PBE predicts that Li₁₆Sb₂N₈O (space group R3̄) (at 6 GPa) has an average electron effective mass of 0.48 mₑ.
PBE predicts that W₃SO₁₂ (space group Pmmm) has a calculated band gap E_g of 0.00 eV.
PBEsol gives MnSbO₃ (space group R3m) (-2% biaxial strain in the (0001) plane) (remark: doubtful) a density of states within about 0.2 eV of the Fermi energy of 0.139 states/eV per atom and a near-E_F spin polarization of 93.35 %.
PBEsol gives Ni₅Pt₄Fe₂Mn (space group Pmm2) (-3% uniaxial strain along [100]) a density of states within about 0.4 eV of the Fermi energy of 0.874 states/eV per atom, a near-E_F spin polarization of -30.45 %, a largest atomic spin magnetic moment of 3.421 μB, an E_strained − E_unstrained of 6.332 meV atom⁻¹ and an axial stress under uniaxial loading (tensile positive) of -5.169 GPa.
PET-OMAD-S (machine-learned potential) predicts that SnSi₅Ge₆ (space group Cm) has a bulk modulus B_0 of 71 GPa.
PBEsol gives Zn₃MgO₄ (space group P3m1) (+2.4% biaxial strain in the (0001) plane) (remark: doubtful) a one-third of the trace of the high-frequency dielectric tensor of 4.601 and a polarization-averaged long-wavelength refractive index of 2.145.
rev-vdW-DF2 gives Pb2NiN2 (space group I4/mmm) a formation energy from the elements of 0.54 eV per atom.
HSE06 predicts that cubic BTO (space group Pm3̄m) has a calculated band gap E_g of 3.20 eV. In experiments on BaTiO3 (Pm-3m), the band gap is 3.41 eV (thermal gap from high-temperature equilibrium conductivity (above 600 C), conductivity minimum vs PO2).